Q: What does r2SCAN give for InN3Zn3 (I4/mmm)?
A: The calculated bandgap energy is 0.00 eV.

Task: estimate the HSE06 result for BCa2HN2 (Pnma).
Answer: calculated bandgap energy 4.23 eV